Calculated properties

2×1-reconstructed Si(100) with both atoms of each dimer terminated by one H apiece, reaction MoO2Br2 → MoO2Br* + Br* (opening one of the surface's Si-Si bonds), lateral cell area: 1.18 nm² / optB88-vdW//r2SCAN+rVV10 (remark: r2SCAN+rVV10 missed its lab check on barriers; a lower path may exist) / activation barrier (from the adsorbed state) 1.72 eV / transition-state energy (relative to the separated reactants) 1.16 eV